Al<sub>2</sub>CuMnRu (space group I4mm)
functional: r2SCAN
formation enthalpy: -0.44 eV atom⁻¹

O<sub>2</sub>Sc<sub>2</sub>Sr (space group C2/m)
functional: r2SCAN
formation enthalpy: -2.42 eV atom⁻¹